First-principles data

Si(100)-(2×1):OH,H (one pair per dimer, OH confined to one side of the dimer row), MoO2Cl2 adsorbed on a full inhibitor layer of (dimethylamino)trimethylsilane (bound by SiMe3(NMe2) + H* → SiC3H9* + C2H7N; 3.4 per nm²), 1.18 nm² periodic slab model / optB88-vdW//r2SCAN+rVV10 (remark: not checked against measurements) / non-dissociative adsorption energy (negative if bound) -0.44 eV
reaction MoCp(CO)2(NO)* → Mo(CO)2(NO)* + (Cp)* on Mo(321) precovered with 1.8 (Cp) per nm², periodic surface cell of 1.67 square nanometres / rev-vdW-DF2 (remark: this method missed its lab check on clean surfaces' barriers; the barrier may be far too high, as the path may not begin at the reactant's lowest pose; the clean surface's value is doubtful) / coverage-induced shift of the transition-state energy from its clean-surface value, both relative to the gas phase 0.88 eV
a-InZnO (In:Zn = 5:1), In atom (bonded to 5 O; to 6 O without the defect; 2.70 Å from the defect) at an O vacancy (charge +2; the missing O was bonded to 3 In and 1 Zn; nearest metals Zn at 2.5 Å, In at 2.6 Å, In at 2.7 Å, In at 2.7 Å and In at 3.0 Å) / r²SCAN (remark: such values missed their lab check, which had only other elements; a learned potential made the glass) / ¹¹⁵In nuclear quadrupole coupling constant (C_Q) -207 MHz / quadrupolar asymmetry 0.78
Sc-doped tetragonal (P42/nmc) ZrO2 with Sc on 6.25% of cation sites and compensating vacancies on 1.56% of O sites, lattice-matched to the polar phase's (111) plane under +1% biaxial strain, own minimum-energy orientation, cation disorder from a single Zr30Sc2O63 SQS / HSE06 on r2SCAN+rVV10 geometries (remark: not checked against measurements) / calculated E_gap (counting any defect levels) 5.57 eV
bare a-HfO2, HfCl4 adsorbed on a full inhibitor layer of (dimethylamino)trimethylsilane (bound by SiMe3(NMe2) → SiC3H9* + C2H6N*; 0.8 per nm²), 1.19 nm² periodic slab model / transition-state theory on rev-vdW-DF2//r2SCAN+rVV10 (remark: not checked against measurements; one patch of a glass that a learned potential made; with estimated vibrations) / Arrhenius activation energy for molecular desorption (250 °C) 2.50 eV / log10 k_des (k_des in s⁻¹) for desorption of the intact molecule at 150 °C -12.7 / log10 k_des (k_des in s⁻¹) for desorption of the intact molecule at 250 °C -7.0 / log10 k_des (k_des in s⁻¹) for desorption of the intact molecule at 350 °C -3.2
clean Si(001)-2x1, reaction SbH3(g) → SbH2* + H* (dissociative adsorption; SbH2 goes to the Ge atom and H to the Si atom) at neighbouring atoms of two dimers in one row (bare Si and bare Ge), 2.36 nm² simulation cell / rev-vdW-DF2//r2SCAN+rVV10 (remark: not checked against measurements) / reaction energy relative to the separated reactants -1.77 eV
hydroxylated monoclinic ZrO2(-111) surface (4.5 bridging OH/nm²), surface O atom (bonded to 3 Zr, and to Hf of the adsorbate; 0.6 Å below the adsorbate-free surface's top heavy atom) beside reacted Hf(NEtMe)4 (turned into C12H33HfN4 (with H from the slab, on O and Zr)), adsorption density 0.75 nm⁻² / PBEsol ΔSCF on r2SCAN+rVV10 geometries (remark: its lab check passed, but had no case like this; other products may be lower) / O 1s XPS peak position on a binding-energy scale zeroed at the adsorbate-free surface's vacuum level and calibrated with one measured line 534.60 eV / O 1s chemical shift referenced to the substrate's own O 1s line -0.23 eV
non-crystalline InGaZnO4, O atom (bonded to 2 In, 1 Ga and 1 Zn; to 3 In and 1 Ga without the defect; 2.31 Å from the defect) at an O vacancy (charge +2; the missing O was bonded to 1 In and 3 Zn; nearest metals Zn at 2.0 Å, In at 2.2 Å, Zn at 2.4 Å, Zn at 2.7 Å and Zn at 3.3 Å) / r²SCAN (remark: not checked against measurements; a learned potential made the glass; includes a lasting rearrangement of the glass; without the cell's charged background, about 0.2 eV higher per unit of positive charge; with the core hole its sign may differ) / initial-state contribution to the O 1s binding energy shift from the average over O atoms in the defect-free film 0.28 eV / O 1s binding energy shift in the initial-state approximation, relative to the same atom without the defect 0.49 eV
NaCl-type GaN with 4.17% Ca and 4.17% Ti substitution on the cation sublattice, 0 GPa, Ga44Ca2Ti2N48 quasirandom supercell, single configuration / r2SCAN+rVV10 (remark: not checked against measurements) / a-axis lattice parameter 4.243 Å
homogeneous gas-phase silylation step Nb(CH3)3Cl2 + Si2H6 → Nb(SiH3)(CH3)3Cl + SiH3Cl / r2SCAN-D4//ωB97X-D3(BJ) (remark: not checked against measurements) / ΔH_rxn at 298 K 80.8 kJ/mol
gas-phase dissociation SiH(OEt)2 → SiH(OEt) + OEt / r2SCAN-D4//ωB97X-D3(BJ) (remark: not checked against measurements; a structure keeps a stray imaginary mode) / bond dissociation energy at 0 K 3.38 eV
one Rh atom on free-standing monolayer 1H-MoS2 with one S vacancy in the top face, under 2% biaxial tensile strain, adsorbed from above, 80-atom sheet supercell / HSE06+rVV10 on r2SCAN+rVV10 geometries / ε_HOMO relative to E_vac on the atom's side -6.15 eV / absolute LUMO level on the vacuum scale, atom side -4.65 eV
Bi solute at the Σ9(221)[1-10] STGB in fcc Al, one segregated atom for every 0.96 nm² of boundary / PBEsol (remark: the same calculation in r2SCAN missed its lab check) / segregation energy at the preferred site with respect to the substitutional position in bulk Al (negative = exothermic) -0.72 eV
single Ir adatom at an A-type step on Ir(111) with Cu in every other edge site / transition-state theory on PBEsol with r2SCAN+rVV10's prefactor (remark: the same calculation in r2SCAN+rVV10 missed its lab check on barriers; the added element's arrangement is assumed) / per-path rate constant for interlayer hopping down the step at 25 °C 1.7e-09 s⁻¹ / per-path rate constant for interlayer hopping down the step at 100 °C 3e-05 s⁻¹ / per-path rate constant for interlayer hopping down the step at 250 °C 2.1 s⁻¹ / per-path rate constant for interlayer hopping down the step at 400 °C 1000 s⁻¹
an O vacancy with added S near the interface of amorphous SiO2 on amorphous InGaZnO4, 0.8 Å into the amorphous InGaZnO4 from interface 1 / HSE06 (remark: one site in one model; a lower structure may be missing; includes a wider rearrangement of the stack; an unsure charge correction; not checked against measurements) / energy gain on capture of a free S atom (positive if bound), Fermi level at the a-InGaZnO4 valence band maximum 5.64 eV / binding energy with respect to atomic S (positive = exothermic binding) at EF = EV + Eg/2 of amorphous InGaZnO4 3.02 eV
orthorhombic hafnium disilicide (No. 63), carbon interstitial defect / PBEsol + defect scattering theory (remark: not checked against measurements) / direction-averaged residual resistivity per atomic percent in the dilute limit 39.1 μΩ cm per at.%
layered hexagonal (held flat) Al0.75Sc0.25N with Ga on 8.33% of the cation sites, clamped to the wurtzite phase's (0001) plane at -3% biaxial strain, one quasi-random Al32Sc12Ga4N48 cell / r2SCAN+rVV10 / average QTAIM atomic charge of Al 2.52 e / average QTAIM atomic charge of Ga 1.69 e / average QTAIM atomic charge of Sc 1.84 e / average QTAIM atomic charge of N -2.28 e
SrCd (Pm-3m), r2SCAN structure / HSE06 / specific Sharvin conductance, (001) plane 0.486 ×10¹⁵ S/m² / specific Sharvin conductance, (110) plane 0.554 ×10¹⁵ S/m² / specific Sharvin conductance, (111) plane 0.595 ×10¹⁵ S/m²
amorphous TiO2 surface bearing 4.1 OH groups per nm², reaction O-H* + TiCl4 → O-TiCl3* + HCl at a full inhibitor layer of bis(dimethylamino)dimethylsilane (bound by SiMe2(NMe2)2 + H* → SiC4H12N* + C2H7N; 2.0 per nm²), 1.46 nm² surface unit cell, gas-phase pressure of 10 Pa / transition-state theory on rev-vdW-DF2//r2SCAN+rVV10 (remark: not checked against measurements; from a constrained structure, not a true saddle; one patch of a glass that a learned potential made; the products lie above the transition state; with estimated vibrations) / Ea(from adsorbed state, 250 °C) in the Arrhenius rate law 0.22 eV / log10[k(250 °C)/s⁻¹] for the adsorbed precursor state reacting 9.5 / log10 of the reaction probability at 250 °C -5.7
gas-phase reaction GaH3(CO) → GaH3 + CO / a collision-limit estimate on ωB97M(2)//PBE0-D3(BJ) (remark: not checked against measurements; at the collision or kT/h limit) / upper bound on log10(k∞/s⁻¹) at 300 °C 13.1 / upper bound on log10(k∞/s⁻¹) at 400 °C 13.1
C at the Σ11 (113)[1-10] STGB in fcc Cu, segregant areal density 1.18 nm^-2 / RPBE (remark: the same calculation in r2SCAN missed its lab check) / lowest segregation energy E_seg,min with respect to the most stable solute site in bulk Cu (negative if bound) -0.54 eV
N-for-O substitution in amorphous Ga-Zn oxide with 1 Ga to every 2 Zn, where the host O had bonds of 1.85 Å to Ga and 1.97, 2.02 and 2.12 Å to Zn, Fermi level at the bottom of the conduction band, with respect to 1/2 N2 and 1/2 O2 / HSE06 (relaxed in HSE06) (remark: a learned potential made the glass; not checked against measurements, and a related check on crystals missed; one site in one model) / charged-state formation energy (q = +1) 6.35 eV / charged-state formation energy (q = 0) 4.75 eV / charged-state formation energy (q = -1) 4.00 eV
Cr on Mo's site beside a vacancy of Te in free-standing monolayer 2H-MoTe2 / rev-vdW-DF2 (remark: not checked against measurements) / formation energy when neutral (from bcc Cr, bcc Mo and solid Te) 2.99 eV
cubic BAs (F-43m), S on As's site, charge +1, no free-carrier scattering, 1e20 defects/cm³ / PBEsol (partly with r2SCAN force constants) + T-matrix and Boltzmann transport (remark: the same calculation in r2SCAN missed its lab check on dopants that give free carriers) / mean phonon scattering rate at 1.5 THz due solely to defect-induced IFC changes 0.0086 ns⁻¹ / mean phonon scattering rate at 2 THz due solely to defect-induced IFC changes 0.025 ns⁻¹ / mean phonon scattering rate at 3 THz due solely to defect-induced IFC changes 0.12 ns⁻¹ / mean phonon scattering rate at 4 THz due solely to defect-induced IFC changes 1.0 ns⁻¹ / mean phonon scattering rate at 6 THz due solely to defect-induced IFC changes 4.6 ns⁻¹ / mean phonon scattering rate at 8 THz due solely to defect-induced IFC changes 29 ns⁻¹
organosilicate glass (SiCOH) with CH3/Si = 2/3 (Si27C18O45H54 model), reaction Si-O + H2O → Si-OH + H-O of one molecule with one Si-O bond, representative site, bond length 1.63 Å, first shell of attacked Si: 3 O + 1 C, first shell of leaving O: 2 Si at 145° to the bond, transition-state value / r2SCAN+rVV10 (remark: the glass is a bond-switching model) / net atomic charge on the attacked Si (Bader) 3.15 e / Bader charge of the leaving oxygen -1.56 e / QTAIM charge of the molecule's O atom -1.39 e / Bader charge on the transferred H atom 0.66 e
isolated system of one neutral cobalt atom and one neutral iridium atom, lowest-energy state found, with respect to the isolated atoms / scalar-relativistic MP2 (remark: not checked against measurements; lacks spin-orbit coupling, which matters here; less sure, as one determinant describes the pair poorly; far from CCSD(T), as second order isn't enough) / E_int at R = 1.5 Å 6.692 eV / E_int at R = 1.6 Å 2.427 eV
free-standing rutile (P42/mnm) SnO2(100) slab with 5 cation layers, nothing adsorbed on either face / r2SCAN+rVV10 (remark: not checked against measurements) / average surface M–O_2c bond length 2.00 Å / mean net Bader charge of surface O coordinated to 2 metal atoms -1.16 e / average surface M–O_3c bond length 2.10 Å / mean net Bader charge of surface O coordinated to 3 metal atoms -1.27 e
β-Si3N4(0001) surface with 6.0 NH2 and 6.0 NH groups per nm², etch step (*N)2(*NH)Si(CF3) + H2O(g) → (*N)2Si(CF3)(OH) + *NH2 (H2O breaking the Si-N back bond (to *NH)), in-plane supercell area: 1.50 nm2 / RPBE//r2SCAN+rVV10 (remark: r2SCAN+rVV10 missed its lab check on barriers) / activation energy Ea, referenced to the adsorbed state 2.37 eV / ETS − E_separated reactants 2.34 eV / barrier for the reverse step, starting from an intermediate 0.63 eV
F⁻ attack on a Si(NH2)3-N(CH3)SiH3 cluster representing SiCN with Si–N bond rupture in aqueous medium, 3 additional explicit water molecules, 1 M etchant, associative mechanism / ωB97M-V/SMD//B3LYP-D4 (remark: this method missed its lab check) / electronic energy of the exit-channel complex relative to the separated-reactant asymptote -68.1 kJ/mol
the reaction Mo(OH)* → MoO* + H* on Mo/N-terminated β-Mo2N(001) / harmonic transition-state theory on RPBE//rev-vdW-DF2 / base-10 logarithm of the forward reaction rate constant in s⁻¹ at 200 °C -1.9 / base-10 logarithm of the forward reaction rate constant in s⁻¹ at 300 °C 0.4 / base-10 logarithm of the forward reaction rate constant in s⁻¹ at 400 °C 2.0 / lg(k_rev/s⁻¹) at 300 °C, site-normalised, unit coverages -0.7
the gas-phase dissociative electron attachment e⁻ + CFCl2Br → CFClBr⁻ + Cl / PBE0-D3(BJ)//ωB97X-D3(BJ) (remark: not checked against measurements) / thermochemical reaction threshold ΔE(0 K) 1.07 eV
gaseous SiMe(OH), name: hydroxo(methyl)silicon / binary-encounter-Bethe (BEB) theory on Hartree-Fock orbitals with an ωB97M-V threshold (remark: not checked against measurements) / k_ion (Maxwellian electrons, kBT = 2 eV) 4.2e-16 m³/s / k_ion (Maxwellian electrons, kBT = 3 eV) 2.5e-15 m³/s / k_ion (Maxwellian electrons, kBT = 5 eV) 1.3e-14 m³/s / k_ion (Maxwellian electrons, kBT = 10 eV) 6.1e-14 m³/s